First-principles data

Calculations on the hydrolysis of the Si-Si bond in SiH(SiH3)(OH)-SiH3 (a cluster model of silicon) in aqueous solution (associative pathway in pure water, 3 extra explicit H2O) with ωB97M-V/SMD//B3LYP-D4 (remark: this method missed its lab check; in ωB97M-V/SMD it lies below a neighboring minimum, so is no barrier from that side) yield a Gibbs free energy of the first transition state (Si-O bond formation and 2 H transfers) relative to the separated reactants at 25 °C of 89.6 kJ/mol.
With transition-state theory on r²SCAN+rVV10, we obtain for Mo(CO)6 adsorbed on a full inhibitor layer of butyl(dimethylamino)dimethylsilane (bound by SiMe2(nBu)(NMe2) + H* → SiC6H15* + C2H7N; 2.1 per nm²) on amorphous SiO2 with 4.1 OH per nm² (1.45 nm² cell, gas at 10 Pa) (remark: not checked against measurements; one patch of a glass that a learned potential made; the slab has a lower form; with estimated vibrations) a log10 of the equilibrium fractional coverage by the intact molecule at 250 °C, ignoring reactions of -8.9.
Calculations on a Ga atom (bonded to 4 O and 1 H; to 5 O without the defect; 1.78 Å from the defect) at an O vacancy holding one H (charge -1; as H on metal; the missing O was bonded to 3 Ga; nearest metals Ga at 1.8 Å, Ga at 1.9 Å, Ga at 2.4 Å, Ga at 3.3 Å and Ga at 3.6 Å) in amorphous Ga2O3 with r2SCAN (remark: not checked against measurements; a learned potential made the glass; metals trap two of the electrons, and in HSE06 such forms are almost never as stable as charge +1; without the cell's charged background, about 0.2 eV higher per unit of positive charge; with the core hole its sign may differ) yield a Ga 1s XPS binding energy shift (initial-state approximation) referenced to the mean of all Ga sites in the defect-free film of 0.49 eV and a Ga 1s binding energy shift in the initial-state approximation, relative to the same atom without the defect of 0.58 eV.
Calculations on a Zn atom (bonded to 5 O; 3.08 Å from the defect) at an O vacancy (charge +2; the missing O was bonded to 1 In and 2 Zn; nearest metals Zn at 2.2 Å, Zn at 2.3 Å, In at 2.4 Å, Zn at 3.1 Å and In at 3.1 Å) in a-In–Ga–Zn–O with cation ratio In:Ga:Zn = 2:1:3 with r2SCAN (remark: not checked against measurements; a learned potential made the glass; without the cell's charged background, about 0.2 eV higher per unit of positive charge; with the core hole its sign may differ) yield a Zn 1s XPS binding energy shift (initial-state approximation) referenced to the mean of all Zn sites in the defect-free film of -0.69 eV and a Zn 1s binding energy shift in the initial-state approximation, relative to the same atom without the defect of 0.14 eV.
With HSE06, we obtain for near-interface V_O, monoclinic HfO2(001) on amorphous SiO2 (6.2 Å deep in the a-SiO2 layer measured from interface 2, bonded to 2 Si) (remark: one site in one model; includes a wider rearrangement of the stack; not converged with the cell's size; this method missed its lab check; includes rebonding) a total mass-weighted displacement, +2/0 of 18.2 amu^½ Å.
With BEEF-vdW on rescaled rev-vdW-DF2 geometries, we obtain for the Ti_Mo defect 3.1 Å beneath the Si-terminated surface of tetragonal MoSi2(112) (remark: the same calculation in rev-vdW-DF2 missed its lab check on pure metals) an E_f(Ti_Mo) with respect to solid Ti and Mo of 0.38 eV and a segregation energy relative to the equivalent site 5.0 Å below the surface (negative if this site is favored) of -0.08 eV.
With r²SCAN-D4//ωB97X-D3(BJ), we obtain for the gas-phase dissociative electron attachment e⁻ + HfCp(NMe2)3 → Hf(NMe2)3 + Cp⁻ (remark: not checked against measurements) an Eth (thermochemical, 0 K) of 2.43 eV.
With transition-state theory on optB88-vdW//r²SCAN+rVV10, we obtain for tricarbonyl(trimethylenemethane)ruthenium adsorbed on a full inhibitor layer of butylphosphonic acid (bound by BuPO3H2 + OH* → PC4H10O3* + H2O; 3.4 per nm²) on amorphous TiO2 with 4.1 OH per nm² (1.46 nm² cell, gas at 10 Pa) (remark: not checked against measurements; one patch of a glass that a learned potential made; with estimated vibrations) a log10 of the equilibrium fractional coverage by the intact molecule at 250 °C, ignoring reactions of -5.3.
With r²SCAN+rVV10, we obtain for a Hf atom (in HfI3; bonded to 3 I, and to 3 O of the surface) of the adsorbed product of the step O-H* + HfI4 → O-HfI3* + HI on hydroxyl-covered monoclinic HfO2(-111) with OH densities of 2.3 nm⁻² (terminal) and 2.3 nm⁻² (bridging) (coverage 0.76 × 10¹⁴ cm⁻²) (remark: the product may have lower forms) a length of the shortest hafnium–iodine bond of 2.73 Å, a longest Hf–I bond length of 3.07 Å, a min. Hf-O bond length (to surface) of 1.98 Å, a max. Hf-O bond length (adsorbate-substrate) of 2.10 Å and a vertical position with respect to the top non-H surface atom prior to adsorption of 0.6 Å.
Calculations on the gas-phase reaction YCp2Ph → YCp2 + Ph with a collision-limit estimate on CCSD(T)//PBE0-D3(BJ) (remark: not checked against measurements; the program warned about an electronic state) yield a log10 of the upper limit to the high-pressure-limit rate constant (s⁻¹) at 200 °C of -19.5, a log10 of the upper limit to the high-pressure-limit rate constant (s⁻¹) at 300 °C of -12.7 and a log10 of the upper limit to the high-pressure-limit rate constant (s⁻¹) at 400 °C of -7.9.
With PBEsol on rescaled r²SCAN geometries, we obtain for a carbon interstitial defect in Ir (Fm-3m) (minimum-energy position, 6 Ir around C, diamond as the C source) (remark: the same calculation in r2SCAN missed its lab check on heats of solution) a solution energy without ZPE correction of 2.73 eV.
Calculations on the asymmetric Σ3 [1-10] tilt boundary joining the (110) and (114) planes of two body-centred cubic iron grains with r2SCAN (remark: not checked against measurements; r2SCAN probably overstates its magnetism; a lower structure may exist) yield a separation work of 3.97 J m⁻².
With LDA on r²SCAN geometries, we obtain for the Holt-type inversion boundary lying in the (10-10) plane of SZn (P6_3mc) (after a lateral shift from the ideal structure) (remark: not checked against measurements; an electronic state is unsure) a fault energy per unit area of 2235 mJ/m².
Calculations on an unsupported (001) nanosheet comprising 4 cationic layers of orthorhombic Pca21-ZrO2 (c as polar axis, F⁻ bound to the positive polar surface and F on O sites of the negative one, areal density 1 per 27 Å² each) with r²SCAN on r²SCAN+rVV10 geometries (remark: not checked against measurements; rough, as the bare film leaves this phase) yield a reaction energy per pair of surface charges added to the bare film, consuming HF and releasing H2O (negative = favorable) of -1.570 eV.
Calculations on an In atom (bonded to 4 O; 1.98 Å from the defect) at an O vacancy (charge +2; the missing O was bonded to 1 In and 2 Ga; nearest metals In at 2.0 Å, Ga at 2.7 Å, Ga at 3.0 Å, Ga at 3.2 Å and Ga at 3.7 Å) in low-density amorphous structure of InGaZnO4 at 4.75 grams per cubic centimetre with HSE06 on r²SCAN geometries (remark: such values missed their lab check, which had only other elements; a learned potential made the glass; includes a lasting rearrangement of the glass) yield a C_Q(¹¹⁵In) of 296 MHz.
With r²SCAN-D4//ωB97X-D3(BJ), we obtain for the gas-phase ion-pair formation e⁻ + Ru(CO)3(thf) → Ru(CO)3⁻ + THF⁺ + e⁻ (thf: tetrahydrofuran) (remark: not checked against measurements) an Eth (thermochemical, 0 K) of 8.25 eV.